compound; system; theory; remark; initial-state In 3d binding-energy shift (relative to the mean line inside the amorphous InGaZnO4) [eV]
amorphous SiO2 film on amorphous InGaZnO4; model's only In atom bonded to seven O in the amorphous InGaZnO4 in a stack; PBEsol on HSE06 geometries; "atoms' shifts narrowly missed their lab check; one small model of the interface"; 0.01